Calculated properties

| Formula | Symmetry | Method | Net magnetic moment [μB/atom] |
|---|---|---|---|
| Fr2NaEuBr6 | Fm-3m | r2SCAN+rVV10 | 0.00 |